Calculated properties

Zn2Sb2O7 (space group C2/c) | SevenNet-0 (machine-learned potential) | volume 14.9 Å³ per atom